Calculations on Y2Ni15Zn2 (space group R-3m) with DFT-r2SCAN yield a magnetic moment of 0.30 μB per atom. With r²SCAN+U, we obtain for Cu9Ti2O6(B2O5)2(BO3)2 (space group P-1) an energy above hull of 37 meV/atom and a density of 4.22 g/cm³. With DFT-r2SCAN, we obtain for Fe2RuSi (space group F-43m) a mean Bader charge (Fe) of 0.29 e, a mean Bader charge (Ru) of -0.84 e and a mean Bader charge (Si) of 0.26 e. With DFT-r2SCAN, we obtain for La3Pd2Zn2Ge4 (space group Immm) a mean Bader charge (La) of 1.58 e, a mean Bader charge (Pd) of -0.93 e, a mean Bader charge (Zn) of 0.07 e and a mean Bader charge (Ge) of -0.76 e. With DFT-r2SCAN, we obtain for SrPbF4 (space group P4/mmm) an electron mass (in the ab plane) of 0.52 m_e and an electron mass (along c) of 0.51 m_e. Calculations on SrFeOSe (space group Pnma) with r²SCAN shifted to the HSE06 gap yield a refractive index at long wavelengths of 2.19, an electronic permittivity of 4.79, a refractive index at 589 nm of 2.32, a birefringence at long wavelengths of 0.160, a birefringence at 589 nm of 0.227 and a Abbe number of 8.7. With DFT-r2SCAN, we obtain for NbVFe2Sb2 (space group Pm) a states at Fermi level with spin-orbit coupling of 0.011 per eV per atom. With DFT-r2SCAN, we obtain for Na2Tl2PtO6 (space group C2/m) an energy above hull of 35 meV/atom, a cohesive energy of 3.73 eV/atom, a density of 8.00 g/cm³ and a formation energy with spin-orbit coupling of -1.075 eV/atom. With r²SCAN shifted to the HSE06 gap, we obtain for AcP2O6Cl (space group C2/c) a refractive index at long wavelengths of 1.73, an electronic permittivity of 2.98, a refractive index at 589 nm of 1.74, a birefringence at long wavelengths of 0.031, a birefringence at 589 nm of 0.034 and a Abbe number of 61. Calculations on Y3Cu2Zn9 (space group Immm) with DFT-r2SCAN yield an electrons per atom (filled shells, Y 4d) of 2.8, a band centre from the Fermi level (filled shells, Y 4d) of -2.15 eV, an electrons per atom (filled shells, Cu 3d) of 9.8, a band centre from the Fermi level (filled shells, Cu 3d) of -3.07 eV, an electrons per atom (filled shells, Zn 3d) of 10 and a band centre from the Fermi level (filled shells, Zn 3d) of -7.46 eV. With DFT-r2SCAN, we obtain for Cu3Nb2O8 (space group P-1) a distance to the next valence band of its spin of 0.06 eV. With DFT-r2SCAN, we obtain for Ba2Ru2Si2C (space group C2/m) an electrons per atom (filled shells, C 2p) of 3.1 and a band centre from the Fermi level (filled shells, C 2p) of -3.75 eV. Experiment gives In2Te3 (cubic, F-43m) a density of 5.75 g/cm³ (298 K). With r²SCAN+rVV10, we obtain for Bi2Te3-type indium(III) telluride (space group R-3m) a shear modulus of 16.7 GPa, a Young's modulus of 43.1 GPa, a Poisson ratio of 0.29, a density of 6.57 g/cm³, a hydrostatic bulk modulus of 31.5 GPa and a universal anisotropy index of 1.1. With DFT-r2SCAN, we obtain for Nb4V2C3P3 (space group C2/c) an electrons per atom (filled shells, Nb 4d) of 4.1, an electrons per atom (filled shells, V 3d) of 3.9, a band centre from the Fermi level (filled shells, V 3d) of -2.94 eV, an electrons per atom (filled shells, C 2p) of 3.2, a band centre from the Fermi level (filled shells, C 2p) of -4.68 eV and an electrons per atom (filled shells, P 3p) of 3.6. With DFT-r2SCAN, we obtain for scheelite-type sodium gadolinium tungstate (space group I-4) a mean Bader charge (Na) of 0.90 e, a mean Bader charge (Gd) of 2.29 e, a mean Bader charge (W) of 3.00 e and a mean Bader charge (O) of -1.15 e. With r²SCAN+rVV10, we obtain for Cs2Mg3GeAs4 (space group C222) a volume of 28.3 Å³ per atom. Calculations on C12H16BN6NaS3 (space group P-1) with r²SCAN+rVV10 yield a mean Bader basin volume (Na) of 10.5 Å³, a mean Bader basin volume (B) of 1.8 Å³, a mean Bader basin volume (C) of 9.7 Å³, a mean Bader basin volume (N) of 11.1 Å³, a mean Bader basin volume (H) of 6.6 Å³ and a mean Bader basin volume (S) of 31.9 Å³. With DFT-r2SCAN, we obtain for Ti2FeIr2CuIn2 (space group P-4m2) an elastic constant (C11) of 264 GPa, an elastic constant (C12) of 103 GPa, an elastic constant (C13) of 159 GPa, an elastic constant (C33) of 207 GPa, an elastic constant (C44) of 80.3 GPa and an elastic constant (C66) of 28.4 GPa. With DFT-r2SCAN, we obtain for Sc5TiAl6 (space group Immm) a nearest neighbours (Ti–Al) of 2.81 Å and a nearest neighbours (Sc–Al) of 2.86 Å. Calculations on ordered Ca2Ge0.5Si0.5 (space group R-3m) with DFT-r2SCAN yield an electrons per atom (filled shells, Ge 4s) of 1.7, a band centre from the valence band top (filled shells, Ge 4s) of -6.92 eV, an electrons per atom (filled shells, Ge 4p) of 4.6, a band centre from the valence band top (filled shells, Ge 4p) of -0.54 eV, an electrons per atom (filled shells, Si 3p) of 4.5 and a band centre from the valence band top (filled shells, Si 3p) of -0.57 eV. Calculations on ilmenite-type lithium tantalate (space group R-3) with DFT-r2SCAN yield an electron mass (in the ab plane) of 3.1 m_e and an electron mass (along c) of 11 m_e. Calculations on Sr12Ti8O27 (space group P-1) with r²SCAN+U yield an electrons per atom (filled shells, Ti 3d) of 2.0, a band centre from the valence band top (filled shells, Ti 3d) of -5.67 eV, an electrons per atom (filled shells, O 2p) of 5.1 and a band centre from the valence band top (filled shells, O 2p) of -4.95 eV. Calculations on KPbFe2Cl8 (space group P1) with r²SCAN+U+rVV10 shifted to the HSE06 gap yield a refractive index at 589 nm (at 45° from b) of 1.90, a refractive index at 589 nm (at 21° from c) of 1.97 and a refractive index at 589 nm (at 22° from a) of 1.99. With DFT-r2SCAN, we obtain for K2ZnSi4O10 (space group P212121) a hole mass (along a) of 14 m_e, a hole mass (along b) of 22 m_e and a hole mass (along c) of 39 m_e. With DFT-r2SCAN, we obtain for LiTlZnS2 (space group I-4m2) an electron density of states mass of 0.35 m_e, an effective density of conduction states at 300 K of 5.2e+18 per cm³, a distance to the next conduction band of 1.85 eV, a hole mass of 0.59 m_e, a hole density of states mass of 0.54 m_e and an effective density of valence states at 300 K of 9.9e+18 per cm³. With r²SCAN+rVV10, we obtain for C3H10Cu2N14 (space group P-1) a nearest neighbours (N–H) of 1.02 Å, a nearest neighbours (C–H) of 1.09 Å, a nearest neighbours (N–N) of 1.14 Å and a nearest neighbours (Cu–N) of 1.94 Å. With DFT-r2SCAN, we obtain for BaYPd2P2 (space group P-3m1) a field gradient Vzz (Ba) of -11.3 ×10²¹ V/m², a field gradient's asymmetry (Ba) of 0.00, a quadrupole coupling size (Ba) of 64.5 MHz, a highest NQR line (Ba) of 32.2 MHz, a field gradient Vzz (Y) of -0.18 ×10²¹ V/m² and a field gradient's asymmetry (Y) of 0.00. With r²SCAN+U, we obtain for Sr2CrRuO6 (space group C2/m) an electron effective mass of 1.80 electron masses. With r²SCAN shifted to the HSE06 gap+SOC, we obtain for Li2U3V2O15 (space group I41/amd) an onset of direct absorption at 1 per μm of 3.97 eV, a theoretical onset above band gap of 0.10 eV, an onset of direct absorption at 10 per μm of 4.53 eV, a direct absorption at 589 nm of 0.00 per μm and an efficiency of an ideal solar cell 0.5 μm thick by direct absorption of 0.0 %. Calculations on C16H11N3 (space group P-1) with r²SCAN+rVV10 yield an energy above hull of 249 meV/atom, a cohesive energy of 5.37 eV/atom and a density of 1.37 g/cm³. With r²SCAN+rVV10, we obtain for C30H24N4 (space group P-1) an elastic constant (C24) of 0.5 GPa, an elastic constant (C25) of -1.3 GPa, an elastic constant (C26) of -1.1 GPa, an elastic constant (C34) of -3.7 GPa, an elastic constant (C35) of 3.6 GPa and an elastic constant (C36) of 3.1 GPa. With DFT-r2SCAN, we obtain for Hf2Cr4Ge5 (space group Ibam) a states at the Fermi level per eV per atom of its element (Hf 5d) of 0.61, a states at the Fermi level per eV per atom of its element (Cr 3d) of 0.88, a states at the Fermi level per eV per atom of its element (Ge 4s) of 0.034 and a states at the Fermi level per eV per atom of its element (Ge 4p) of 0.19.